1. Si2SbAs3O14 (P3): DFT-PBE mean atomic volume 14 A^3/atom